Calculated properties

HISS predicts that Mg on Hf's site next to a vacancy of O in HfZrO4 (Pc) (on the O site with 2 Hf + 2 Zr neighbours at a mean 2.19 Å, net spin 1 μB at charge -1 and 0 μB at charge -2, in a metastable form at charge -1) (remark: such values missed their lab check) has a vertical PL energy, conduction band electron captured by the defect at q = -1 of 0.52 eV and a vertical electron photoionization energy of the defect in charge state -2 of 2.49 eV.
DFT-HSE06 predicts that a bismuth substitutional on gallium (Bi_Ga) in beta-Ga2O3 (C2/m) (Ga site surrounded by 6 O atoms averaging 2.00 Å away, m_tot(q = +1) = 1 μB, m_tot(q = 0) = 0 μB) (remark: such energies were too low in their lab check) has a vertical PL energy, conduction band electron captured by the defect at q = +1 of 1.11 eV and a vertical electron photoionization energy of the defect in charge state 0 of 3.07 eV.
DD-r2SCAN predicts that the complex formed by a tantalum substitutional on hafnium and a nitrogen substitutional on oxygen (Ta_Hf–N_O) in m-HfO2 (O sublattice position coordinated by 3 Hf atoms, mean separation 2.08 Å, total spin magnetization 1 μB (charge state +3), 0 μB (charge state +2), metastable state of the +2 defect) (remark: one charge is never the lowest (negative U); the pair isn't bound at some charges; such values missed their lab check) has a vertical PL energy, conduction band electron captured by the defect at q = +3 of 2.97 eV and a vertical electron photoionization energy of the defect in charge state +2 of 5.66 eV.
DD-r2SCAN gives a selenium substitutional on oxygen (Se_O) in monoclinic O2Zr (P21/c) (O sublattice position coordinated by 3 Zr atoms, mean separation 2.09 Å, total spin magnetization 0 μB (charge state +2), 1 μB (charge state +1), metastable state of the +2 defect) (remark: it has rearranged away from the named sites; one charge is never the lowest (negative U); such values missed their lab check) a vertical PL energy, conduction band electron captured by the defect at q = +2 of 1.02 eV and a vertical electron photoionization energy of the defect in charge state +1 of 5.08 eV.
DD-r2SCAN predicts that the complex formed by an oxygen vacancy and a carbon substitutional on silicon (V_O–C_Si) in quartz (O2Si) (P3221) (total magnetic moment 0 μB for q = 0 and 1 μB for q = -1, metastable configuration at q = 0) (remark: it has rearranged away from the named sites; such values missed their lab check) has a vertical PL energy, conduction band electron captured by the defect at q = 0 of 2.03 eV, a vertical electron photoionization energy of the defect in charge state -1 of 5.49 eV, a photon energy of vertical emission on hole capture at charge -1, if radiative of 5.09 eV and a vertical absorption energy for exciting a valence band electron to the defect at charge 0 of 8.55 eV.